Simulation summary

DFT (PBE) run on vanadium oxide (VO₂) (Pmc2₁), under biaxial strain of +1.5% in the (001) plane (remark: not the ground state) finished: first-shell V bond distance (max.) = 2.063 angstrom, ε⊥ (normal to the (001) plane) = -1.976 %
DFT (PBE) run on titanium vanadium silicide (Ti₃VSi₄) (Pmmm), under biaxial strain of -3% in the (010) plane finished: first-shell V bond distance (max.) = 2.847 angstrom, ε⊥ (normal to the (010) plane) = 3.048 %
r2SCAN meta-GGA run on MoPt2-type VPt₂ (Immm) finished: first-shell V bond distance (max.) = 2.847 angstrom
r2SCAN+D3(BJ) run on NbVWS8 (Cm), at 1 GPa finished: first-shell V bond distance (max.) = 2.398 angstrom, (V − V0)/V0 = -4.155 %
DFT (PBE) run on titanium vanadium boride (Ti₃VB₄) (Pm), under biaxial strain of +2% in the (001) plane finished: first-shell V bond distance (max.) = 2.314 angstrom, ε⊥ (normal to the (001) plane) = -0.932 %
DFT (PBE) run on vanadium tungsten nitride (VWN₂) (Imm2) finished: first-shell V bond distance (max.) = 2.143 angstrom
DFT (PBE) run on manganese vanadium oxide (MnVO₄) (Pmn2₁) finished: first-shell V bond distance (max.) = 1.997 angstrom
r2SCAN meta-GGA run on tantalum vanadium oxide (TaVO₅) (P2₁/m), external pressure of 10 GPa finished: first-shell V bond distance (max.) = 1.973 angstrom, (V − V0)/V0 = -4.992 %
DFT (PBE) run on VWSi4 (C2/m), +1% biaxial strain in the (001) plane finished: first-shell V bond distance (max.) = 2.646 angstrom, ε⊥ (normal to the (001) plane) = -0.596 %
DFT (PBE) run on titanium vanadium oxide (TiVO₄) (Pc), under biaxial strain of +1.5% in the (001) plane finished: first-shell V bond distance (max.) = 2.073 angstrom, ε⊥ (normal to the (001) plane) = -1.001 %
DFT (PBE) run on hafnium titanium vanadium oxide (HfTiV₂O₈) (Cmm2), -1.2% [100] uniaxial strain finished: first-shell V bond distance (max.) = 2.147 angstrom, average Poisson strain = 0.390 %
DFT (PBE) run on titanium vanadium cobalt silicide (TiVCo₂Si₂) (Pmn2₁), under biaxial strain of -0.75% in the (001) plane finished: first-shell V bond distance (max.) = 2.810 angstrom, ε⊥ (normal to the (001) plane) = 0.592 %